At the r2SCAN with HSE06 band edges level, a Si antisite on the N site in chalcopyrite BeSiN$_2$ (space group #122) shows a (+1/0) thermodynamic transition level above the valence band edge of 2.80 eV, a (+1/0) thermodynamic transition level below the conduction band edge of 2.07 eV, a (0/-1) thermodynamic transition level above the valence band edge of 3.80 eV and a (0/-1) thermodynamic transition level below the conduction band edge of 1.07 eV.
At the r2SCAN with HSE06 band edges level, a vanadium-on-Zn substitution in ZnInPS (space group #160) shows an emission FWHM at room temperature for electron capture in charge state +1 of 0.33 eV.